DFT results

amorphous Ga-Zn-O with Ga:Zn = 5:1, Ga atom (neighbours O at 1.83, 1.84, 1.85 and 1.88 Å; nearest metal Ga at 2.96 Å; 2.44 Å from the defect) at interstitial H (charge +1; as a hydroxyl; nearest metals Ga at 2.4 Å, Ga at 2.4 Å, Ga at 2.8 Å, Zn at 2.9 Å and Ga at 3.0 Å) / HSE06 on r²SCAN geometries (remark: such values missed their lab check; a learned potential made the glass) / ⁷¹Ga C_Q -15.8 MHz / electric-field-gradient (EFG) asymmetry η 0.63
amorphous InGaZnO4 (cooled at 270 K/ps), Ga atom (bonded to 5 O; 3.39 Å from the defect) at two interstitial H from a split H2 (charge 0; as one H on metal and a hydroxyl; the metals nearest to either H are Zn at 1.7 Å, In at 2.1 Å, Zn at 2.5 Å, Zn at 2.5 Å and In at 2.7 Å) / r2SCAN meta-GGA (remark: such values missed their lab check; a learned potential made the glass) / ⁷¹Ga C_Q -24.8 MHz / electric-field-gradient (EFG) asymmetry η 0.39
amorphous In-Ga oxide (In:Ga = 1:5), Ga atom (bonded to 5 O; 3.46 Å from the defect) at interstitial H (charge -1; as a hydroxyl; nearest metals Ga at 2.3 Å, Ga at 2.7 Å, Ga at 2.7 Å, Ga at 2.7 Å and In at 2.8 Å) / HSE06 on r²SCAN geometries (remark: such values missed their lab check; a learned potential made the glass; metals trap two of the electrons, and in HSE06 such forms are almost never as stable as charge +1; includes a lasting rearrangement of the glass) / ⁷¹Ga C_Q 26.1 MHz
amorphous In-Ga-O with In:Ga = 1:2, Ga atom (bonded to 4 O at 1.82 to 1.87 Å), quenched sample no. 7, free of defects / r²SCAN with semicore states (remark: such values missed their lab check; a learned potential made the glass) / ⁷¹Ga C_Q 19.3 MHz
amorphous InGaZnO_x (In/Ga/Zn molar ratio 2/3/1), Ga atom (bonded to 5 O; 3.64 Å from the defect) at an O vacancy (charge 0; the missing O was bonded to 1 In, 2 Ga and 1 Zn; nearest metals In at 1.6 Å, Ga at 1.7 Å, Ga at 2.3 Å, Zn at 2.8 Å and Ga at 3.4 Å) / r2SCAN meta-GGA (remark: such values missed their lab check; a learned potential made the glass) / ⁷¹Ga C_Q 9.5 MHz / electric-field-gradient (EFG) asymmetry η 0.28
amorphous Ga-Zn-O with Ga:Zn = 1:1, Ga atom (bonded to 4 O; 3.59 Å from the defect) at an O vacancy (charge 0; the missing O was bonded to 2 Ga and 1 Zn; nearest metals Ga at 1.6 Å, Zn at 1.7 Å, Ga at 2.8 Å, Zn at 3.0 Å and Ga at 3.2 Å) / HSE06 on r²SCAN geometries (remark: such values missed their lab check; a learned potential made the glass) / ⁷¹Ga C_Q -15.1 MHz
amorphous Ga-Zn oxide (Ga:Zn = 2:1), Ga atom (bonded to 4 O; 3.39 Å from the defect) at interstitial H (charge -1; as a hydroxyl; nearest metals Ga at 2.4 Å, Ga at 2.5 Å, Ga at 2.6 Å, Ga at 2.8 Å and Zn at 3.0 Å) / r2SCAN meta-GGA (remark: such values missed their lab check; a learned potential made the glass; metals trap two of the electrons; includes a lasting rearrangement of the glass) / ⁷¹Ga C_Q 11.8 MHz / electric-field-gradient (EFG) asymmetry η 0.58
amorphous InGaZnO_x (In/Ga/Zn molar ratio 1/4/1), Ga atom (bonded to 4 O at 1.80 to 1.87 Å), quenched sample no. 7, free of defects / LAK on r²SCAN geometries (remark: such values missed their lab check; a learned potential made the glass) / ⁷¹Ga C_Q -18.2 MHz
amorphous InGaZnO_x (In/Ga/Zn molar ratio 3/1/2), Ga atom (bonded to 4 O; 2.88 Å from the defect) at an O vacancy with one H 2.8 Å away (charge -1; as H on metal; the missing O was bonded to 2 In, 1 Ga and 1 Zn; the metals nearest to the vacant site are In at 1.5 Å, In at 2.1 Å, Zn at 2.2 Å, Ga at 2.2 Å and Ga at 3.4 Å) / LAK on r²SCAN geometries (remark: such values missed their lab check; a learned potential made the glass; metals trap two of the electrons, and in HSE06 such forms are almost never as stable as charge +1) / ⁷¹Ga C_Q 33.7 MHz
amorphous In-Ga-O with In:Ga = 2:1, Ga atom (bonded to 4 O at 1.81 to 1.88 Å), quenched sample no. 7, free of defects / LAK on r²SCAN geometries (remark: such values missed their lab check; a learned potential made the glass) / ⁷¹Ga C_Q 13.9 MHz
amorphous InGaZnO_x (In/Ga/Zn molar ratio 1/2/1), Ga atom (bonded to 5 O at 1.86 to 1.98 Å), quenched sample no. 8, free of defects / r²SCAN with semicore states (remark: such values missed their lab check; a learned potential made the glass) / ⁷¹Ga C_Q 12.4 MHz
amorphous InGaZnO_x (In/Ga/Zn molar ratio 1/1/2), Ga atom (bonded to 4 O; 3.23 Å from the defect) at interstitial H (charge +1; as a hydroxyl; nearest metals Ga at 2.5 Å, In at 2.6 Å, In at 2.7 Å, Ga at 2.9 Å and Zn at 3.0 Å) / r2SCAN meta-GGA (remark: such values missed their lab check; a learned potential made the glass) / ⁷¹Ga C_Q 10.8 MHz / electric-field-gradient (EFG) asymmetry η 0.84